First-principles data

YbZrSi2 (010) surface in Amm2, 4.1 Å thin film
functional: DFT (PBE)
mean nearest-neighbour (NN) spacing: 2.614 Å
film thickness (nucleus to nucleus): 2.882 Å
closest atom–atom distance: 2.408 Å